Simulation summary

r2SCAN meta-GGA gives Co3Ni4W (I4/mmm) a tungsten electric field gradient (Vzz) of -1.80 ×10²¹ V/m², a η of the EFG at W of 0.00, a nickel electric field gradient (Vzz) of -1.87 ×10²¹ V/m², a η of the EFG at Ni of 0.34, an abs(CQ) for Ni of 7.31 MHz and a highest pure quadrupole resonance frequency of nickel of 3.73 MHz.
r2SCAN meta-GGA predicts that EuK2O8PW (Ibca) has a phosphorus electric field gradient (Vzz) of 1.58 ×10²¹ V/m² and a η of the EFG at P of 0.02.
r2SCAN+rVV10 gives LiAlTeSe (Cc) a lithium electric field gradient (Vzz) of 0.068 ×10²¹ V/m², a η of the EFG at Li of 0.43, an abs(CQ) for Li of 0.066 MHz, a highest pure quadrupole resonance frequency of lithium of 0.034 MHz, an aluminum electric field gradient (Vzz) of 0.198 ×10²¹ V/m² and a η of the EFG at Al of 0.71.
r2SCAN+rVV10 gives Ba2Bi4Ga (I4/mmm) a barium electric field gradient (Vzz) of 4.03 ×10²¹ V/m², a η of the EFG at Ba of 0.51, an abs(CQ) for Ba of 23.0 MHz, a highest pure quadrupole resonance frequency of barium of 12.0 MHz, a gallium electric field gradient (Vzz) of 3.65 ×10²¹ V/m² and a η of the EFG at Ga of 0.00.
r2SCAN+U gives F6HgNa2Ni (P2_1/c) a sodium electric field gradient (Vzz) of -0.95 ×10²¹ V/m², a η of the EFG at Na of 0.66, an abs(CQ) for Na of 2.39 MHz, a highest pure quadrupole resonance frequency of sodium of 1.28 MHz, a nickel electric field gradient (Vzz) of 0.59 ×10²¹ V/m² and a η of the EFG at Ni of 0.38.
r2SCAN meta-GGA gives BaGaGe2Mg (I-4m2) a barium electric field gradient (Vzz) of 5.54 ×10²¹ V/m², a η of the EFG at Ba of 0.00, an abs(CQ) for Ba of 31.6 MHz, a highest pure quadrupole resonance frequency of barium of 15.8 MHz, a magnesium electric field gradient (Vzz) of -0.49 ×10²¹ V/m² and a η of the EFG at Mg of 0.00.
r2SCAN meta-GGA predicts that ZrTaAl2 (Pnma) has a zirconium electric field gradient (Vzz) of 7.56 ×10²¹ V/m², a η of the EFG at Zr of 0.32, an abs(CQ) for Zr of 32.2 MHz, a highest pure quadrupole resonance frequency of zirconium of 9.47 MHz, a tantalum electric field gradient (Vzz) of -10.4 ×10²¹ V/m² and a η of the EFG at Ta of 0.01.
r2SCAN meta-GGA predicts that SiO2 (I-4) has a silicon electric field gradient (Vzz) of 0.55 ×10²¹ V/m² and a η of the EFG at Si of 0.53.
r2SCAN meta-GGA gives LuPb3 (Pm-3m) a lutetium electric field gradient (Vzz) of 0.00 ×10²¹ V/m², a lead electric field gradient (Vzz) of 34.3 ×10²¹ V/m² and a η of the EFG at Pb of 0.00.
r2SCAN meta-GGA predicts that Mo2O8SmTl (P4/nnc) has an oxygen electric field gradient (Vzz) of -2.43 ×10²¹ V/m², a η of the EFG at O of 0.96, an abs(CQ) for O of 1.51 MHz and a highest pure quadrupole resonance frequency of oxygen of 0.401 MHz.
r2SCAN meta-GGA predicts that AgMg2Zn (P4/mmm) has a magnesium electric field gradient (Vzz) of -0.27 ×10²¹ V/m², a η of the EFG at Mg of 0.83, an abs(CQ) for Mg of 1.31 MHz, a highest pure quadrupole resonance frequency of magnesium of 0.356 MHz, a silver electric field gradient (Vzz) of -0.90 ×10²¹ V/m² and a η of the EFG at Ag of 0.00.
r2SCAN+rVV10 predicts that Br8K3Li3Mg (R-3m) has a potassium electric field gradient (Vzz) of -1.95 ×10²¹ V/m², a η of the EFG at K of 0.28, an abs(CQ) for K of 2.84 MHz, a highest pure quadrupole resonance frequency of potassium of 1.44 MHz, a lithium electric field gradient (Vzz) of 0.017 ×10²¹ V/m² and a η of the EFG at Li of 0.36.
r2SCAN+rVV10 predicts that C16H24N2NiO10S2 (P-1) has a nitrogen electric field gradient (Vzz) of 4.03 ×10²¹ V/m², a η of the EFG at N of 0.63, an abs(CQ) for N of 1.99 MHz, a highest pure quadrupole resonance frequency of nitrogen of 1.81 MHz, a nickel electric field gradient (Vzz) of 1.66 ×10²¹ V/m² and a η of the EFG at Ni of 0.17.
r2SCAN+rVV10 predicts that Hf3ZrS8 (R-3m) has a hafnium electric field gradient (Vzz) of -1.57 ×10²¹ V/m², a η of the EFG at Hf of 0.09, an abs(CQ) for Hf of 128 MHz, a highest pure quadrupole resonance frequency of hafnium of 27.4 MHz, a zirconium electric field gradient (Vzz) of -0.26 ×10²¹ V/m² and a η of the EFG at Zr of 0.00.
r2SCAN+rVV10 gives Pb5SrTe6 (C2/m) a strontium electric field gradient (Vzz) of -0.178 ×10²¹ V/m², a η of the EFG at Sr of 0.37, an abs(CQ) for Sr of 1.31 MHz and a highest pure quadrupole resonance frequency of strontium of 0.217 MHz.
r2SCAN meta-GGA predicts that BaF11Zr2 (Ibam) has a barium electric field gradient (Vzz) of -0.67 ×10²¹ V/m², a η of the EFG at Ba of 0.41, an abs(CQ) for Ba of 3.83 MHz, a highest pure quadrupole resonance frequency of barium of 1.97 MHz, a zirconium electric field gradient (Vzz) of 10.1 ×10²¹ V/m² and a η of the EFG at Zr of 0.64.
r2SCAN meta-GGA predicts that Ga7Mg2 (P-31m) has a magnesium electric field gradient (Vzz) of -1.03 ×10²¹ V/m², a η of the EFG at Mg of 0.00, an abs(CQ) for Mg of 4.98 MHz and a highest pure quadrupole resonance frequency of magnesium of 1.49 MHz.
r2SCAN meta-GGA predicts that K3O8RhY3 (R-3m) has a potassium electric field gradient (Vzz) of -4.88 ×10²¹ V/m², a η of the EFG at K of 0.11, an abs(CQ) for K of 7.12 MHz, a highest pure quadrupole resonance frequency of potassium of 3.57 MHz, an yttrium electric field gradient (Vzz) of 13.5 ×10²¹ V/m² and a η of the EFG at Y of 0.21.
r2SCAN meta-GGA predicts that AgRh2Se4 (Fd-3m) has a silver electric field gradient (Vzz) of 0.00 ×10²¹ V/m², a rhodium electric field gradient (Vzz) of -2.85 ×10²¹ V/m², a η of the EFG at Rh of 0.00, a selenium electric field gradient (Vzz) of 1.06 ×10²¹ V/m² and a η of the EFG at Se of 0.00.
r2SCAN+U predicts that CaCo2O4 (I41/a) has a calcium electric field gradient (Vzz) of -1.64 ×10²¹ V/m², a η of the EFG at Ca of 0.00, an abs(CQ) for Ca of 1.62 MHz, a highest pure quadrupole resonance frequency of calcium of 0.347 MHz, a cobalt electric field gradient (Vzz) of 6.92 ×10²¹ V/m² and a η of the EFG at Co of 0.28.
r2SCAN+rVV10 gives CaSn2Sb2 (R-3m) a calcium electric field gradient (Vzz) of 0.30 ×10²¹ V/m², a η of the EFG at Ca of 0.00, an abs(CQ) for Ca of 0.294 MHz, a highest pure quadrupole resonance frequency of calcium of 0.063 MHz, a tin electric field gradient (Vzz) of -3.72 ×10²¹ V/m² and a η of the EFG at Sn of 0.00.
r2SCAN meta-GGA gives C3Hf8N3S2 (P-3m1) a sulfur electric field gradient (Vzz) of 4.60 ×10²¹ V/m², a η of the EFG at S of 0.00, an abs(CQ) for S of 7.71 MHz and a highest pure quadrupole resonance frequency of sulfur of 3.86 MHz.
r2SCAN meta-GGA gives Co3Hf2Si4 (Cmce) a hafnium electric field gradient (Vzz) of -16.7 ×10²¹ V/m², a η of the EFG at Hf of 0.93, an abs(CQ) for Hf of 1362 MHz and a highest pure quadrupole resonance frequency of hafnium of 265 MHz.
r2SCAN+rVV10 predicts that C17H16N2O4S (P-1) has a sulfur electric field gradient (Vzz) of 16.5 ×10²¹ V/m², a η of the EFG at S of 0.54, an abs(CQ) for S of 27.7 MHz and a highest pure quadrupole resonance frequency of sulfur of 14.5 MHz.